wurtzite aluminum nitride [P6_3mc, No. 186], Al antisite on the N site (Al(N)), μ_tot(q = 0) = 2 μB, μ_tot(q = -1) = 1 μB
functional: r²SCAN
mass-weighted displacement ΔQ between charge states 0 and -1: 1.55 amu^½ Å
largest shift in atomic position between the relaxed 0 and -1 charge states: 0.12 Å

quartz (silica) [P3_221, No. 154], Na interstitial complexed with Ge on the Si site (Na(i)–Ge(Si)), spin magnetic moments of 1 and 0 μB in charge states 0 and -1, respectively, metastable in charge state -1
functional: r²SCAN
remark: one charge is never the lowest (negative U)
mass-weighted displacement ΔQ between charge states 0 and -1: 3.15 amu^½ Å
largest shift in atomic position between the relaxed 0 and -1 charge states: 0.32 Å

oxygen vacancy near the interface of silicon (111) with SiO2, distance to interface 1 = 4.5 Å, in a-SiO2, Si coordination number 2
functional: HSE
remark: one site in one model; one charge is only metastable; this method missed its lab check; includes rebonding
mass-weighted displacement ΔQ between charge states +1 and 0: 10.5 amu^½ Å

alpha-Al2O3 [R-3c], As on O's site, net spin 0 μB at charge +5 and 1 μB at charge +4
functional: HISS
remark: it has rearranged away from the named sites; an unsure charge correction
mass-weighted displacement ΔQ between charge states +5 and +4: 1.56 amu^½ Å
largest shift in atomic position between the relaxed +5 and +4 charge states: 0.14 Å

sinoite (disilicon dinitride oxide), Ti on the Si site (Ti(Si)), spin magnetic moments of 2 and 1 μB in charge states -2 and -3, respectively, metastable in charge state -2
functional: HSE
remark: one charge is never the lowest (negative U)
mass-weighted displacement ΔQ between charge states -2 and -3: 1.66 amu^½ Å
largest shift in atomic position between the relaxed -2 and -3 charge states: 0.24 Å

monoclinic IGZO [P2/m, No. 10], Ga vacancy defect complexed with a Zn antisite on the Ga site (Vac(Ga)–Zn(Ga)), ordered-cation model, N↑ − N↓ equivalent to 1 μB at q = -1 and 0 μB at q = -2
functional: HISS
remark: one charge is never the lowest (negative U); the spin is unsure; the pair isn't bound at some charges
mass-weighted displacement ΔQ between charge states -1 and -2: 5.66 amu^½ Å
largest shift in atomic position between the relaxed -1 and -2 charge states: 0.53 Å

H interstitial near the interface of fully strained In0.5Ga0.5P on GaAs(001), distance from interface 1 7.1 Å into GaAs, charge +1 structure bonded to 1 As + 1 Ga, charge -1 structure bonded to 1 Ga
functional: HSE
remark: one site in one model; this method missed its lab check; includes rebonding
mass-weighted displacement ΔQ between charge states +1 and -1: 9.8 amu^½ Å

interstitial hydrogen near the interface between amorphous HfO2 and the underlying amorphous SiO2, 3.4 Å from interface 1 in a-SiO2, bonded to 1 O for q = +1 and to 1 Si for q = -1
functional: HSE
remark: one site in one model; this method missed its lab check; includes rebonding
mass-weighted displacement ΔQ between charge states +1 and -1: 14.9 amu^½ Å

4H-SiC [P63mc], Sc on Si's site next to interstitial C, on the quasi-cubic site of Si, net spin 1 μB at charge 0 and 0 μB at charge -1, in a metastable form at charge -1
functional: DD-r²SCAN
mass-weighted displacement ΔQ between charge states 0 and -1: 1.10 amu^½ Å
largest shift in atomic position between the relaxed 0 and -1 charge states: 0.10 Å

interstitial C near the interface of Al2O3 on 4H-SiC(0001), 4.0 Å into the amorphous Al2O3 from interface 2, the C face, (000-1), of 4H-SiC against Al2O3, bonded to 1 Al + 2 O at charge +2, bonded to 5 Al at charge -4
functional: HSE
remark: one site in one model; includes a wider rearrangement of the stack; not converged with the cell's size; this method missed its lab check; includes rebonding
mass-weighted displacement ΔQ between charge states +2 and 0: 18.2 amu^½ Å

anatase TiO2 [I41/amd], Co on Ti's site, net spin 4 μB at charge -1 and 3 μB at charge -2
functional: HSE
mass-weighted displacement ΔQ between charge states -1 and -2: 1.39 amu^½ Å
largest shift in atomic position between the relaxed -1 and -2 charge states: 0.14 Å

wurtzite GaN [P63mc], Be on Ga's site next to Ca on Ga's site, net spin 0 μB at charge 0 and 1 μB at charge -1
functional: r²SCAN
mass-weighted displacement ΔQ between charge states 0 and -1: 4.82 amu^½ Å
largest shift in atomic position between the relaxed 0 and -1 charge states: 0.73 Å

zinc-blende Si0.5Ge0.5, Ge vacancy defect complexed with B on the Ge site (Vac(Ge)–B(Ge)), ordered-alloy cell, N↑ − N↓ equivalent to 1 μB with defect charge 0 and 0 μB with defect charge -1
functional: r²SCAN
remark: the same atoms are lower as another defect; the spin is unsure
mass-weighted displacement ΔQ between charge states 0 and -1: 4.17 amu^½ Å
largest shift in atomic position between the relaxed 0 and -1 charge states: 0.40 Å

β-Ga2O3 [C2/m], Mg on Ga's site next to a vacancy of Ga, on the Ga site with 4 O neighbours at a mean 1.84 Å and the Ga site with 4 O neighbours at a mean 1.84 Å, net spin 1 μB at charge +1 and 2 μB at charge 0, in a metastable form at charge 0
functional: DD-r²SCAN
remark: the same atoms are lower as another defect; one charge is never the lowest (negative U); the pair isn't bound at some charges
mass-weighted displacement ΔQ between charge states +1 and 0: 4.16 amu^½ Å
largest shift in atomic position between the relaxed +1 and 0 charge states: 0.64 Å

diamond cubic Si [Fd-3m], interstitial Si, net spin 1 μB at charge +1 and 0 μB at charge 0, in a metastable form at charge 0
functional: r²SCAN
remark: one charge is never the lowest (negative U)
mass-weighted displacement ΔQ between charge states +1 and 0: 3.94 amu^½ Å
largest shift in atomic position between the relaxed +1 and 0 charge states: 0.69 Å

rutile tin dioxide, S on the O site (S(O)), spin magnetic moments of 0 and 1 μB in charge states +2 and +1, respectively, metastable in charge state +2
functional: HSE
remark: one charge is never the lowest (negative U)
mass-weighted displacement ΔQ between charge states +2 and +1: 7.17 amu^½ Å
largest shift in atomic position between the relaxed +2 and +1 charge states: 0.74 Å